GGA-PBEsol run on wurtzite GaN co-doped with Li (2.08% of cation sites) and Hf (4.17% of cation sites), stress-free, one quasi-random Ga45Hf2LiN48 cell, uniform polarization reversal through the layered hexagonal structure (remark: the same calculation in r2SCAN+rVV10 missed its lab check; real films switch at far lower fields) finished: intrinsic switching field from the maximum slope of the energy path, forward = 33.6 MV/cm, Ec,int from the path's maximum slope, backward direction = 33.6 MV/cm
HSE06 run on Ge dangling bond backed by Si_2Ge, with added Cl, in the interface region of SiO2 on a strain-relaxed Si0.25Ge0.75(001) substrate, 0.9 Å into the Si0.25Ge0.75 from interface 1 (remark: one site in one model; the site was built around H, so may be tight; a lower structure may be missing; not checked against measurements) finished: defect passivation energy with a reservoir of Cl2 molecules and a mid-gap Fermi level in Si0.25Ge0.75 (negative for an exothermic reaction) = -1.91 eV, energy of passivation by HCl with release of 1/2 H2 (exothermic if negative), Fermi level at mid-gap of Si0.25Ge0.75 = -0.93 eV
r²SCAN+rVV10 run on Si0.5Ge0.5(100) surface with OH on the dimer Si and H on the dimer Ge, in a zigzag pattern along each row, loss peak (mostly the Ge-H stretch of GeH bonded to three Si) in the infrared difference spectrum (after less before, reacting groups only, field normal to the surface, 20 cm-1 line width) of the step O-H* + SiMe3(NMe2) → O-SiMe3* + HNMe2, 1.2 nm² cell (remark: one random arrangement of the alloy; the product may have lower forms) finished: harmonic normal-mode frequency = 2039 cm⁻¹
DD-r²SCAN run on aluminum nitride (AlN), titanium substituting for aluminum neighboring zirconium substituting for aluminum, in its lowest form at each charge (remark: the spin is unsure; not checked against measurements) finished: defect relaxation volume in charge state -1 at EF = E_VBM = 14.6 Å^3, V_rel (q = -1, EF = CBM) = 7.6 Å^3, strain derivative of the defect formation energy, dE_f/dε, for biaxial tension in the (001) plane, q = -1, EF at the VBM = -580 meV/%, rate of change of the formation energy with uniaxial-stress tensile strain along [100], q = -1, Fermi energy at the valence band edge, lowest value over orientations = -225 meV/%, maximum strain derivative of the defect formation energy over orientations, uniaxial tension along [100], charge state -1, Fermi level at the VBM = -197 meV/%
r²SCAN+rVV10 run on β-Si3N4(0001) with F and NH coverages of 6.0 and 6.0 nm⁻², etch step (*N)SiF3 + HF(g) + HF(g) → *NH + HF(g) + SiF4(g) (HF breaking the last Si-N back bond, with a second HF as the proton's relay; once the site has reacted with 2 HF), 1.50 nm² cell finished: post-reaction outward dipole of the simulation cell minus that of the pre-reaction surface (any gas-phase product excluded) = 0.25 e Å
r²SCAN+rVV10//rev-vdW-DF2 run on AlCl adsorbed on Al/Ru-terminated RuAl(110) (remark: the same calculation in rev-vdW-DF2 missed its lab check; the slab's lower magnetic state isn't used) finished: adsorption energy E_ads (negative = bound) = -3.54 eV, energy of formation from Al(s), HCl(g) and H2(g) = -2.77 eV
HSE06 run on interstitial H near the interface of SiO2 on Si0.5Ge0.5(001) strained to Si, 5.4 Å into the amorphous SiO2 from interface 1, bonded to 1 O at charge +1, bonded to 1 Si at charge -1 (remark: one site in one model; one charge is only metastable; its depth differs with its charge; this method missed its lab check; includes rebonding) finished: mass-weighted atomic displacement on charge capture or emission, ΔQ (+1/0) = 5.9 amu^½ Å
HSE06 on r²SCAN geometries run on amorphous Ga-Zn oxide (Ga:Zn = 1:2), O atom (bonded to 1 Ga and 2 Zn; 2.90 Å from the defect) at interstitial H (charge -1; as H on metal; nearest metals Ga at 1.6 Å, Zn at 2.9 Å, Zn at 3.1 Å, Ga at 3.2 Å and Zn at 3.4 Å) (remark: such values missed their lab check; a learned potential made the glass; usually not the lowest form at this charge) finished: C_Q (e²qQ/h) of ¹⁷O = 5.62 MHz
HSE06 run on tetragonal strontium titanate (space group I4/mcm, #140), nickel substituting for titanium, charge -2, spin 1, about C4h symmetry, nucleus: Ti with 6 O at 1.82 to 2.05 Å, 3.85 Å from the atom with the most spin, mean of 6 alike (remark: hardly checked against measurements for such a metal; some of the distortion may be the host's own) finished: principal titanium-47 hyperfine parameter closest to zero = -1.86 MHz, ⁴⁷Ti hyperfine matrix eigenvalue with the second-largest absolute value = -1.87 MHz, principal value of A(⁴⁷Ti) with the largest magnitude = -2.81 MHz, core-polarization contribution to the ⁴⁷Ti isotropic hyperfine coupling = 0.33 MHz
transition-state theory with Eckart tunneling on PBE0-D3(BJ)//ωB97X-D3(BJ) run on bimolecular gas-phase exchange ZrF4 + SiH2Cl2 → ZrHF3 + SiHCl2F (remark: not checked against measurements) finished: log10(k∞/cm³ molecule⁻¹ s⁻¹) at 100 °C = -24.9, log10(k∞/cm³ molecule⁻¹ s⁻¹) at 200 °C = -22.8, log10(k∞/cm³ molecule⁻¹ s⁻¹) at 300 °C = -21.4, log10(k∞/cm³ molecule⁻¹ s⁻¹) at 400 °C = -20.4
r²SCAN run on germanium (Ge), bismuth on a lattice site neighboring phosphorus on a lattice site, at the measured lattice, charge 0, atom: Bi with 3 Ge at 2.71 Å and 1 P at 3.26 Å, part of the defect finished: ground-state Bader charge of Bi = 0.19 e
r²SCAN run on tungsten (110) with 0.5 monolayer of adsorbed oxygen in threefold hollow sites, forming a (2×1) superstructure, recoil ejection of O from the surface, kick 25° from the outward normal at a random open azimuth to the O atom, which has 3 O-W bonds to the surface and is outermost, 1.13 nm² cell at 0 K finished: mean oxygen-tungsten bond length to the surface before the kick = 2.05 Å, initial Bader charge of the O recoil atom = -1.04 e, average Bader charge on the bonded W neighbours prior to recoil = 0.51 e